## Ga3Al5Sb8 (gallium aluminum antimonide) [Cm, monoclinic], neutral Al antisite on the Sb site (AlSb) (site 6 of 6), 32-atom supercell
revPBE+D3(BJ) results
remark: doubtful
theoretical largest energy gap near the Fermi level: 0.342 eV

## Cd3S2Se [Imm2, orthorhombic], (010) facet, t_film = 12.6 Å
LDA results
remark: doubtful: it includes the strain energy of another functional's geometry
surface energy per unit area: 0.5 J/m2

## HfTiVN3 [P3m1], (11-20) surface, 4.6 Å film
GGA-PBE results
remark: doubtful
surface energy per unit area: 2.5 J/m2

## rhombohedral Al4C3
SCAN results
remark: doubtful: it includes the strain energy of another functional's geometry
heat of formation: -0.3 eV per atom
measured: formation enthalpy -209 kJ/mol (298 K)

## Hg2TeO4 [P2/c]
GGA-PBEsol results
theoretical energy gap: 0.4 eV

## MnAl12 [Im-3], (001) surface, 3.7 Å film
GGA-PBEsol results
density of states within about 0.2 eV of the Fermi energy: 0.546 states/eV per atom
spin polarization P close to the Fermi level: -33.63 %
maximum local spin moment: 2.526 μB

## NbC (niobium carbide) [F-43m, cubic]
GGA-PBEsol results
density of states within about 0.2 eV of the Fermi energy: 0.493 states/eV per atom
average electron speed at the Fermi level: 5.397 10⁵ m/s

## GaP (gallium phosphide) [P3m1, trigonal], Si replacing P (SiP), site fraction 1/18
HSE results
remark: doubtful
M_tot per cell: 1 μB

## Li5TaO5 (lithium tantalum oxide) [C2/m, monoclinic], neutral Li-site vacancy (VLi) (site 1 of 3), 33-atom supercell
GGA-PBEsol results
average nearest-neighbor outward relaxation at the defect site: 0.115 Å
maximum displacement of a host atom from its unrelaxed position: 0.178 Å

## Hf2ZrS6 [C2/m], sheet, 1 layer
MACE-MPA-0+D3(BJ) (machine-learned potential) results
heat of formation: -1.6 eV per atom

## intermetallic GaAl5 [C2/m, monoclinic]
GGA-PBEsol results
cell length a: 12.41 Å
b-axis lattice constant: 2.912 Å
c-axis lattice parameter: 5.612 Å

## AuBe [P213], (001) surface, 4.7 Å film
GGA-PBEsol results
vacuum work function: 4.8 eV

## HgZnSe2 [P3m1]
GGA-PBEsol results
cell length a: 4.139 Å
c-axis lattice parameter: 6.871 Å
density ρ: 6.905 g/cm^3
average nearest-neighbor distance ⟨d_NN⟩: 2.499 Å
closest atom–atom distance: 2.439 Å

## Bi2S3 (bismuth sulfide) [R-3m, rhombohedral]
LDA results
theoretical energy gap: 0.6 eV
measured: Bi2S3 (Pnma): band gap 1.3 eV (direct)

## BaSrTa2O6 (barium strontium tantalum oxide) [P4/mmm, tetragonal], neutral O-site vacancy (VO) (site 3 of 3), 30-atom supercell
r²SCAN results
average nearest-neighbor outward relaxation at the defect site: -0.010 Å
maximum displacement of a host atom from its unrelaxed position: 0.023 Å

## FeB-type TiSi, (100) facet, t_film = 13.1 Å
revPBE results
density of states within about 0.2 eV of the Fermi energy: 0.541 states/eV per atom